First-principles data

LAK on r2SCAN geometries predicts that an O atom (bonded to 2 In and 1 Ga; 3.05 Å from the defect) at an O vacancy (charge +2; the missing O was bonded to 1 In and 3 Ga; nearest metals In at 2.0 Å, Ga at 2.3 Å, Ga at 2.5 Å, Ga at 2.6 Å and Ga at 2.9 Å) in indium gallium oxide (amorphous, 1 In per 1 Ga) (remark: such values missed their lab check; a learned potential made the glass) has a ¹⁷O quadrupole coupling constant (C_Q) of 5.70 MHz.
r2SCAN predicts that an O atom (bonded to 3 In and 1 Zn; 3.84 Å from the defect) at an O vacancy (charge +2; the missing O was bonded to 4 In; nearest metals In at 1.7 Å, In at 2.1 Å, In at 2.3 Å, In at 2.5 Å and Zn at 3.2 Å) in amorphous phase of In-Ga-Zn-O with 5:1:6 cation stoichiometry (remark: such values missed their lab check; a learned potential made the glass; includes a lasting rearrangement of the glass) has a ¹⁷O quadrupole coupling constant (C_Q) of 2.48 MHz and an EFG asymmetry parameter η of 0.46.